- ordered Na0.2Li0.8F [C2/m]: DFT-r2SCAN E_form -3.11 eV atom⁻¹
- LaBiMgSiO6 [R3]: DFT-r2SCAN E_form -2.76 eV atom⁻¹
- TlFeOF2 [P4/mmm]: r2SCAN+U E_form -1.94 eV atom⁻¹
- Sr2Ti2O5 [P4/mmm]: DFT-r2SCAN E_form -3.21 eV atom⁻¹
- Zr4N3 [P4/mmm]: DFT-r2SCAN E_form -1.66 eV atom⁻¹
- MgFe2PdO6 [R3]: r2SCAN+U E_form -1.62 eV atom⁻¹
- ordered Hf0.5Zr2.5N4 [Cm]: DFT-r2SCAN E_form -1.79 eV atom⁻¹
- Ca3PrGe4 [Pmm2]: MS2 E_form -0.71 eV atom⁻¹
- BaSr3Si2O8 [P-1]: DFT-r2SCAN E_form -3.29 eV atom⁻¹
- KCdP3 [P2_12_12_1]: DFT-r2SCAN E_form -0.30 eV atom⁻¹
- Cr2SiO5 [I4_1/amd]: DFT-r2SCAN E_form -2.65 eV atom⁻¹
- hexagonal VSi2: DFT-PBEsol E_form -0.59 eV atom⁻¹; vs measured: formation enthalpy = -30 kcal/mol (298 K)